the gas-phase addition Nb((CH3)3CN)(N(CH3)2)3 + HCl → Nb((CH3)3CNH)(N(CH3)2)3Cl was studied in ωB97X-D3(BJ), where its net charge on the Nb atom in reactant 1 by Hirshfeld partitioning equals 0.78 e, its separation between the H and Cl atoms of the second reactant's reacting bond equals 1.28 Å and its Mayer bond order of the reacting H-Cl bond in the second reactant equals 0.99.
the addition reaction Nb((CH₃)₃CN)(N(CH₃)₂)3(g) + SiH₄(g) → Nb((CH₃)₃CNH)(N(CH₃)₂)3(SiH₃)(g) was studied in ωB97X-D3(BJ), where its net charge on the Nb atom in reactant 1 by Hirshfeld partitioning equals 0.78 e, its separation between the H and Si atoms of the second reactant's reacting bond equals 1.48 Å and its Mayer bond order of the reacting H-Si bond in the second reactant equals 0.96.